Within HSE06, OsCl4F2 in P-1 is found to have a theoretical gap of one spin of 1.65 eV.
CrTlBr2F in P4/mmm was studied in r²SCAN+U+rVV10, where its nearest neighbours (Cr–F) equals 1.96 Å, its nearest neighbours (Cr–Br) equals 2.74 Å and its nearest neighbours (Tl–Br) equals 3.36 Å.
Within r2SCAN, TaIn3O7 in P-1 is found to have an electrons per atom (filled shells, O 2p) of 4.9 and a band centre from the valence band top (filled shells, O 2p) of -2.23 eV.
Within r2SCAN, AuSr4 in Pm-3m is found to have a theoretical band gap with spin-orbit coupling of 0.00 eV.
Within r²SCAN with spin–orbit coupling, AlAgFr2I6 in Fm-3m is found to have a valence spin splitting of 0.00 meV, a valence spin splitting coefficient α of 0.00 eV Å, a conduction spin splitting of 0.00 meV and a conduction spin splitting coefficient α of 0.00 eV Å.
Within r2SCAN, Co9VNb2 in P4/mmm is found to have an interband ε2 (3 eV) of 30 and an interband ε2 (5 eV) of 7.6.
Ga3Ru2Ca in P6/mmm was studied in r2SCAN, where its resistivity times mean free path along worst axis equals 38.2 ×10⁻¹⁶ Ω m².
ZnNdPO in R-3m was studied in r²SCAN shifted to the HSE06 gap (remark: 4f levels left out), where its theoretical onset above band gap equals 0.69 eV, its onset of direct absorption at 10 per μm equals 3.25 eV, its direct absorption at 589 nm equals 0.00 per μm and its efficiency of an ideal solar cell 0.5 μm thick by direct absorption equals 7.9 %.